{"formula": "TiTl2F6", "sg": "P-3m1, #164", "xc": "r²SCAN", "E_form [eV per atom]": -3.00}
{"formula": "ε-InSe", "sg": "P-6m2, #187", "case": "Pb(In) (site 2 of 2), under +1.5% of biaxial strain in the (0001) plane, 1 in 16", "xc": "revPBE+D3(BJ)", "remark": "doubtful: the moment doesn't fit the electron count, so bands are partly filled on this k-mesh", "cell spin magnetic moment [μB]": 0.709, "maximum site-projected spin moment [μB]": 0.212}
{"formula": "AlGa2In5Sb8", "sg": "Amm2, #38", "xc": "PET-OMat-S (machine-learned potential)", "bulk modulus [GPa]": 39}
{"formula": "(110)-oriented Fe3Pd surface", "sg": "Fm-3m, #225", "case": "8.3 Å film", "xc": "rVV10", "magnetic moment per atom [μB/atom]": 2.17}